Simulation summary

Crystal  Case  Theory  Remark  Result
β-Si<sub>3</sub>N<sub>4</sub>(0001) surface terminated with 6.0 NH<sub>2</sub> and 6.0 NH per nm²  band of the Si-N stretch of NH bonded to Hf and Si (one mode per cell) at the reacting site after the step N-H* + Hf(NMe2)4 → N-Hf(NMe2)3* + HNMe2, 1.5 nm² cell  r2SCAN+rVV10  the product may have lower forms  mean length of the bonds involved in the stretch 1.701 Å; bond-projected interatomic force constant in Cartesian coordinates 21.3 eV/Å²; contribution of the assigned motion to the band 55 %
hydroxylated α-cristobalite SiO<sub>2</sub>(101) (single silanols, 4.9 OH/nm²)  band of the Si-O stretch of OH bonded to Si (mixed with the motion of the slab's own bonds; the lower in wavenumber of 2 such; 2 modes per cell) at the reacting site after the step O-H* + SiMe2(NMe2)2 → O-SiMe2(NMe2)* + HNMe2, 1.6 nm² cell  rev-vdW-DF2  the product may have lower forms  mean length of the bonds involved in the stretch 1.643 Å
(10-10) face of AlN whose topmost Al atoms each carry one NH<sub>2</sub> and whose topmost N atoms each carry one H  band of the Al-N stretch of NH2 bonded to Al and Hf (one mode per cell) at the reacting site before the step N-H* + N-Hf(NH2)3* → (N)2Hf(NH2)2* + NH3 (earlier: HfCl4 binds at N-H and loses Cl as HCl, then NH3 replaces the grafted group's Cl with NH2, releasing HCl (three times)), 0.9 nm² cell  r2SCAN+rVV10  -  mean length of the bonds involved in the stretch 1.874 Å; bond-projected interatomic force constant in Cartesian coordinates 11.8 eV/Å²; contribution of the assigned motion to the band 61 %
(2×1) reconstruction of clean Si(001)  band of the antisymmetric Si-C stretch of C bonded to four Si (mixed with the rock of SiH3 bonded to Si; rock of SiH2 bonded to C and Si; the lower in wavenumber of 2 such; one mode per cell) at the reacting site after the step Si2H6(g) → Si2H5* + H* (at the two atoms of one dimer (bare Si and bare C)), 2.4 nm² cell  rev-vdW-DF2  the product may have lower forms  mean length of the bonds involved in the stretch 1.956 Å
clean Ru(0001)  band of the symmetric W-F stretch of F bonded to Ru and W (one mode per cell) at the reacting site before the step WF4* → WF3* + F* (earlier: WF6 dissociates at its bond to F, then the fragment gives F to the face), 1.0 nm² cell  GGA-PBEsol  -  mean length of the bonds involved in the stretch 1.941 Å
hydroxylated α-Al2O3(0001), with 15.3 bridging OH per nm²  band of the O-H stretch of hydrogen-bonded OH bonded to two Al and Ru (one mode per cell) at the reacting site after the step Ru(dmbd)(CO)3 → Ru(dmbd)(CO)2* + CO (dmbd = 2,3-dimethylbutadiene), 1.4 nm² cell  GGA-PBEsol  the product may have lower forms  mean length of the bonds involved in the stretch 0.999 Å
OH-terminated amorphous InGaZnO<sub>4</sub> (6.9 OH nm⁻²)  band of the Ga-O stretch of OH bonded to Ga and In (one mode per cell) at the reacting site after the step O-SiH2(NHtBu)* + H2O → O-SiH2(OH)* + tBuNH2 (earlier: SiH2(NHtBu)2 binds at O-H and loses NHtBu as tBuNH2), 1.2 nm² cell  r2SCAN+rVV10  one small patch, and a learned potential made the glass; the product may have lower forms  mean length of the bonds involved in the stretch 1.893 Å; bond-projected interatomic force constant in Cartesian coordinates 10.2 eV/Å²
clean Ir(111)  band of the symmetric C-H stretch of CH2 bonded to C and Ir (one mode per cell) at the reacting site after the step Ru(EtCp)2 → C14H17Ru* + H* (Ru(EtCp)2 dissociates at a C-H bond of an ethyl's CH3), 1.0 nm² cell  rev-vdW-DF2  the product may have lower forms  mean length of the bonds involved in the stretch 1.105 Å
hydroxylated monoclinic HfO2(-111), with 2.3 terminal OH and 2.3 bridging OH per nm²  band of the symmetric Mo-O stretch of O bonded to Hf and Mo (one mode per cell) at the reacting site after the step O-H* + MoO2Cl2 → O-MoO2Cl* + HCl, 1.3 nm² cell  r2SCAN+rVV10  the product may have lower forms  mean length of the bonds involved in the stretch 1.762 Å; bond-projected interatomic force constant in Cartesian coordinates 33.3 eV/Å²
bare Ge(100), with buckled dimers (p(2×2))  band of the C-H stretch of CH3 bonded to N (the lower in wavenumber of 2 such; one mode per cell) at the reacting site after the step SiMe3(NMe2) → SiMe3* + NMe2*, 1.3 nm² cell  r2SCAN+rVV10  the product may have lower forms  mean length of the bonds involved in the stretch 1.105 Å; bond-projected interatomic force constant in Cartesian coordinates 26.3 eV/Å²
bare Mo(110)  band of the C-H stretch of CH3 bonded to three Mo (one mode per cell) at the reacting site after the step AlMe2(OiPr) → AlMe(OiPr)* + Me*, 1.1 nm² cell  GGA-PBEsol  the product may have lower forms  mean length of the bonds involved in the stretch 1.126 Å
hydroxylated wurtzite ZnO(0001), with 5.6 bridging OH per nm²  band of the Hf-O stretch of OH bonded to Hf and Zn (one mode per cell) at the reacting site after the step O-H* + HfCl4 → O-HfCl3* + HCl, 1.1 nm² cell  rev-vdW-DF2  the slab has an unscreened polarization field; the product may have lower forms  mean length of the bonds involved in the stretch 2.006 Å